Simulation summary

Rb2HOBr (space group P21/m), uniaxially strained by -0.5% along [001]; DFT-r2SCAN; lowest optical phonon frequency at Γ (imaginary shown as negative) 37.34 cm-1; average high-frequency dielectric constant 2.414; n_avg (long-wavelength limit, mean over directions) 1.554
HfNbO4 (space group I41md); DFT-HSE06 (remark: doubtful: the run may have ended in a false, metastable or unconverged electronic or spin state); lowest optical phonon frequency at Γ (imaginary shown as negative) 45.35 cm-1
PdTeSe (space group P21/c), +1.6% uniaxial deformation along [010], cell otherwise fixed; r2SCAN+rVV10; lowest optical phonon frequency at Γ (imaginary shown as negative) 41.16 cm-1
Hg6ZnS2Se5 (space group R3m), strained +1.12% in shear between [0001] and [1-100]; Stillinger-Weber (force field); lowest optical phonon frequency at Γ (imaginary shown as negative) 19.69 cm-1
Mn2RuSi (space group Pmmm); DFT-PBEsol (remark: doubtful); lowest optical phonon frequency at Γ (imaginary shown as negative) 142.6 cm-1
HfSSe (space group P3m1), biaxial ε_∥ = -1.6%, (0001) plane; PET-OMat-S+D3(BJ) (machine-learned potential); lowest optical phonon frequency at Γ (imaginary shown as negative) 23.04 cm-1
Zr2SnPtSe8 (space group P3m1); rVV10; lowest optical phonon frequency at Γ (imaginary shown as negative) 16.74 cm-1
TaTiRu3 (space group Cmcm); DFT-PBEsol; lowest optical phonon frequency at Γ (imaginary shown as negative) 72.05 cm-1
ZrAuAl (space group P63/mmc), uniaxially strained by -3% along [11-20]; DFT-HSE06; lowest optical phonon frequency at Γ (imaginary shown as negative) -132.8 cm-1
BaSrAgBi (space group F-43m), biaxial ε_∥ = +3%, (111) plane; DFT-PBEsol; lowest optical phonon frequency at Γ (imaginary shown as negative) 41.25 cm-1
CdZn2Se3 (space group P3m1), P = 1.5 GPa; HISS; lowest optical phonon frequency at Γ (imaginary shown as negative) 39.25 cm-1
Li2MgI4 (space group C2/m); PET-OMat-S (machine-learned potential); lowest optical phonon frequency at Γ (imaginary shown as negative) 31.60 cm-1
VPdNi (space group P-6m2); DFT-PBEsol; lowest optical phonon frequency at Γ (imaginary shown as negative) -62.61 cm-1
TaSnSe2 (space group P-6m2), uniaxially strained by -2.25% along [1-100]; DFT-PBEsol; lowest optical phonon frequency at Γ (imaginary shown as negative) 28.99 cm-1
CaZn2PCl3 (space group Pm), lattice parameters set to CaZn2PBr3 values; PET-OMAD-S+D3(BJ) (machine-learned potential); lowest optical phonon frequency at Γ (imaginary shown as negative) 45.85 cm-1
YSc3In2N6 (space group P3m1), under biaxial strain of +4.5% in the (10-10) plane, other dimensions fixed; HISS; lowest optical phonon frequency at Γ (imaginary shown as negative) 57.50 cm-1
SiSb2Se4 (space group R-3m); rev-vdW-DF2; lowest optical phonon frequency at Γ (imaginary shown as negative) 24.20 cm-1
PbTe3 (space group P4/mmm); SevenNet-0 (machine-learned potential); lowest optical phonon frequency at Γ (imaginary shown as negative) -39.47 cm-1
alpha′-Ag3In (space group Pm-3m), uniaxially strained by +0.5% along [111]; PET-OMAD-S (machine-learned potential); lowest optical phonon frequency at Γ (imaginary shown as negative) 88.91 cm-1
VCrIr3Mn3 (space group P-6m2); MACE-MPA-0 (machine-learned potential); lowest optical phonon frequency at Γ (imaginary shown as negative) 90.40 cm-1
Ti3MoC3N (space group R3m); PET-OMat-S (machine-learned potential); lowest optical phonon frequency at Γ (imaginary shown as negative) 121.2 cm-1
Mg2CdZnS4 (space group P3m1); DFT-r2SCAN; lowest optical phonon frequency at Γ (imaginary shown as negative) 40.82 cm-1; average lattice thermal conductivity at 300 K 9.628 W/(m K); lattice contribution to the thermal conductivity normal to the c axis at 300 K 11.65 W/(m K); c-axis κ_lat at 300 K 5.587 W/(m K); Tr(κ_L)/3 at 300 K with zero isotopic mass variance 9.982 W/(m K)
dhcp palladium, uniaxially strained by +1.6% along [11-20]; MACE-MPA-0 (machine-learned potential); lowest optical phonon frequency at Γ (imaginary shown as negative) 53.77 cm-1
Ta3HfW2 (space group P4/mmm); DFT-PBEsol; lowest optical phonon frequency at Γ (imaginary shown as negative) 58.61 cm-1